First-principles data

1. monoclinic GaAl3P2Sb2 (010) (Cm), d_slab = 4.1 Å: HSE06 hybrid DFT surface formation energy 0.54 J m⁻²
2. hexagonal Ti2PBi (11-20) (P6_3/mmc), d_slab = 3.6 Å: vdW-DF2 (remark: doubtful: it includes the strain energy of another functional's geometry) surface formation energy 0.69 J m⁻²
3. tetragonal Tl2ZnF4 (001) (I4/mmm), d_slab = 6.9 Å: HSE06 hybrid DFT surface formation energy 0.05 J m⁻²
4. PdGaAl (I4mm), (100) surface, 10.0 Å film: SevenNet-l3i5 (machine-learned potential) surface formation energy 1.03 J m⁻²
5. monoclinic NaLiZnSe2 (110) (C2/m), d_slab = 15.2 Å: optB88-vdW (remark: doubtful: it includes the strain energy of another functional's geometry) surface formation energy 0.57 J m⁻²
6. trigonal VMoP2 (10-10) (P-3m1), d_slab = 10.9 Å: HSE06 hybrid DFT (remark: doubtful: it includes the strain energy of another functional's geometry) surface formation energy 1.89 J m⁻²
7. rhombohedral InScO3 (11-20) (R3m), d_slab = 3.4 Å: MACE-MPA-0 (machine-learned potential) surface formation energy 0.91 J m⁻²
8. tetragonal Sc5CuZn4 (101) (P4/mmm), d_slab = 9.6 Å: PET-MAD-S 1.6 (machine-learned potential) surface formation energy 1.65 J m⁻²
9. Zr4NbZn5 (P4/mmm), (110) surface, 9.5 Å film: optB88-vdW (remark: doubtful: it includes the strain energy of another functional's geometry) surface formation energy 1.69 J m⁻²
10. tetragonal Y5PdAl4 (110) (P4/mmm), d_slab = 7.5 Å: HSE06 hybrid DFT (remark: doubtful: it includes the strain energy of another functional's geometry) surface formation energy 1.25 J m⁻²
11. tetragonal Rh2Zn (001) (I4/mmm), d_slab = 5.5 Å: PET-OMAD-S (machine-learned potential) surface formation energy 2.84 J m⁻²
12. trigonal TlCrOsO6 (11-20) (P312), d_slab = 10.2 Å: HSE06 hybrid DFT (remark: doubtful: it includes the strain energy of another functional's geometry) surface formation energy -0.18 J m⁻²
13. tetragonal Ti5Ru4Ga (110) (P4/mmm), d_slab = 8.7 Å: mBEEF (remark: doubtful: it includes the strain energy of another functional's geometry) surface formation energy 2.34 J m⁻²
14. Au2Bi3 (P63/mmc), (0001) surface, 20.0 Å film: DFT-LDA (remark: doubtful: it includes the strain energy of another functional's geometry) surface formation energy 0.79 J m⁻²
15. cubic TaGe (001) (P2_13), d_slab = 12.7 Å: r2SCAN+SOC (remark: doubtful: it includes the strain energy of another functional's geometry) surface formation energy 2.02 J m⁻²
16. hexagonal LaCo2 (11-20) (P6/mmm), d_slab = 5.8 Å: r2SCAN meta-GGA surface formation energy 1.40 J m⁻²
17. monoclinic GaAl2N3 (010) (Cc), d_slab = 14.1 Å: HSE06 hybrid DFT surface formation energy 2.21 J m⁻²
18. tetragonal ThZn4 (100) (I4/mmm), d_slab = 8.4 Å: PET-OMat-S (machine-learned potential) surface formation energy 1.19 J m⁻²
19. SrNiCu2 (R-3m), (11-20) surface, 6.2 Å film: MACE-MPA-0 (machine-learned potential) surface formation energy 0.95 J m⁻²
20. rhombohedral InAl3P3Sb (11-20) (R3m), d_slab = 4.1 Å: r2SCAN meta-GGA surface formation energy 0.60 J m⁻²
21. CsCl-type ScPt (110), d_slab = 9.2 Å: rev-vdW-DF2 (remark: doubtful: it includes the strain energy of another functional's geometry) surface formation energy 1.38 J m⁻²
22. cubic MnCu2Ga (110) (Fm-3m), d_slab = 8.3 Å: SevenNet-0 (machine-learned potential) surface formation energy 1.08 J m⁻²
23. tetragonal Pt3AuZn2 (110) (P4/mmm), d_slab = 6.0 Å: HSE06 hybrid DFT (remark: doubtful: it includes the strain energy of another functional's geometry) surface formation energy 1.55 J m⁻²
24. hexagonal ScPtSn (10-10) (P6_3mc), d_slab = 7.8 Å: DFT (PBEsol) surface formation energy 1.78 J m⁻²
25. Heusler NbNi2Ga (Fm-3m), (110) surface, 8.4 Å film: MACE-MPA-0 (machine-learned potential) surface formation energy 1.73 J m⁻²
26. hexagonal Au2Sn3 (0001) (P6_3/mmc), d_slab = 19.7 Å: SG4 surface formation energy 0.65 J m⁻²
27. orthorhombic KLiCu2Cl4 (001) (I222), d_slab = 8.0 Å: MACE-MPA-0+D3(BJ) (machine-learned potential) surface formation energy 0.22 J m⁻²
28. cubic MgRhCoSi (110) (F-43m), d_slab = 8.2 Å: vdW-DF3-opt2 (remark: doubtful: it includes the strain energy of another functional's geometry) surface formation energy 1.64 J m⁻²
29. trigonal CoPd (10-10) (P-3m1), d_slab = 4.6 Å: DFT (PBEsol) (remark: doubtful: the cells may differ in a second way, such as a distortion that only some of them made, so their differences needn't come from the stated change) surface formation energy 2.09 J m⁻²
30. tetragonal Zr4CoAg (101) (P4/mcc), d_slab = 8.3 Å: r2SCAN+rVV10 surface formation energy 1.90 J m⁻²
31. CaHfN2 (R-3m), (10-10) surface, 9.4 Å film: PET-MAD-S 1.6 (machine-learned potential) surface formation energy 3.30 J m⁻²
32. orthorhombic NbNiAs (100) (Pnma), d_slab = 12.5 Å: PET-OMat-S (machine-learned potential) surface formation energy 2.03 J m⁻²